{"formula": "O-deficient site (V_O) with added H close to the a-Al₂O₃/a-In₃GaZn₂O₈ interface", "case": "depth in a-Al₂O₃ = 0.4 Å, relative to interface 1", "xc": "HSE06", "remark": "one site in one model; the passivant doesn't stay bonded at the defect; its depth differs with its charge", "net magnetic moment (spin only) in charge state +3 [Bohr magnetons]": 0.00, "shortest bond length of the H atom, to O, charge state +3 [Å]": 0.971, "intrinsic atomic orbital charge, H atom, q = +3 [e]": 0.40}
{"formula": "neutral Ga–As bond hydrolysis in Ga(OH)₂(H₂O)–AsH₂ (GaAs cluster model) in water", "case": "hydrolytic cleavage in neat water with 2 additional explicit waters", "xc": "ωB97M-V/SMD//B3LYP-D4", "remark": "this method missed its lab check; in ωB97M-V/SMD it lies below a neighboring minimum, so is no barrier from that side; includes the metal's uptake of water; the metal may hold too few waters", "ΔG_TS2 relative to the free reactants (Ga-As breaking, T = 25 °C) [kJ mol⁻¹]": 25.7}